compound & case & method & remark & O 1s binding energy shift without final-state effects, relative to the O average in the defect-free film [eV] & change in the atom's initial-state O 1s binding energy on introducing the defect [eV] \\
\hline
amorphous In-Ga-Zn-O (In:Ga:Zn = 1:2:1) & O atom (bonded to 2 Ga and 2 Zn; 2.39 Å from the defect) at an O vacancy holding one H (charge +1; as H on metal; the missing O was bonded to 1 In, 1 Ga and 1 Zn; nearest metals Ga at 1.8 Å, In at 2.1 Å, Zn at 2.5 Å, Ga at 2.8 Å and Zn at 3.4 Å) & r2SCAN & not checked against measurements; a learned potential made the glass; without the cell's charged background, about 0.2 eV higher per unit of positive charge; with the core hole its sign may differ & -0.08 & 0.28 \\
glassy InGaZnO₄ & O atom (bonded to 1 In and 2 Ga; to 2 Ga and 1 Zn without the defect; 3.87 Å from the defect) at interstitial H (charge -1; as a hydroxyl; nearest metals Zn at 2.2 Å, Ga at 2.4 Å, Ga at 2.6 Å, In at 2.7 Å and Ga at 3.1 Å) & r2SCAN & not checked against measurements; a learned potential made the glass; the structure isn't a minimum in HSE06; metals trap two of the electrons, and in HSE06 such forms are almost never as stable as charge +1; includes a lasting rearrangement of the glass; without the cell's charged background, about 0.2 eV higher per unit of positive charge; with the core hole its sign may differ & 0.13 & -0.47 \\
amorphous In-Ga-Zn-O (In:Ga:Zn = 1:1:2) & O atom (neighbours Zn at 2.00 Å (which has 4 O), In at 2.17 Å (5 O), In at 2.27 Å (5 O), In at 2.28 Å (5 O); 2.82 Å from the defect) at an O vacancy (charge +2; the missing O was bonded to 1 In, 1 Ga and 2 Zn; nearest metals Zn at 1.8 Å, In at 2.3 Å, Zn at 2.5 Å, Zn at 3.0 Å and Ga at 3.1 Å) & r2SCAN & not checked against measurements; a learned potential made the glass; includes a lasting rearrangement of the glass; without the cell's charged background, about 0.2 eV higher per unit of positive charge; with the core hole its sign may differ & -0.04 & 0.61 \\
amorphous In-Ga-Zn-O (In:Ga:Zn = 2:1:1) & O atom (bonded to 3 In and 1 Ga; to 2 In and 1 Ga without the defect; 3.37 Å from the defect) at an O vacancy holding one H (charge -1; as H on metal; the missing O was bonded to 1 In, 1 Ga and 1 Zn; nearest metals In at 2.2 Å, In at 2.6 Å, Ga at 3.3 Å, Zn at 3.6 Å and Ga at 3.8 Å) & r2SCAN & not checked against measurements; a learned potential made the glass; it may ionize in a larger cell; metals trap two of the electrons, and in HSE06 such forms are almost never as stable as charge +1; includes a lasting rearrangement of the glass; without the cell's charged background, about 0.2 eV higher per unit of positive charge; with the core hole its sign may differ & -0.01 & 0.28 \\